Simulation summary

DFT (PBEsol) predicts that In₂PbI₅Cl [P1] has a mean Cl NN distance of 2.559 Å. HSEsol+SOC predicts that LaPtZnAl₂ [I4mm] (on the lattice of SrPtZnAl2) has an average DOS within approximately ±0.2 eV of the Fermi level of 0.475 states/eV per atom. r2SCAN meta-GGA predicts that MgSeO [P2₁3] has a volume per atom of 15 A^3/atom. r2SCAN meta-GGA gives Ge [R-3m] (remark: doubtful) an average DOS within approximately ±0.4 eV of the Fermi level of 0.536 states/eV per atom and a maximum zone-centre vibrational frequency of the computational cell of 171.4 cm^-1.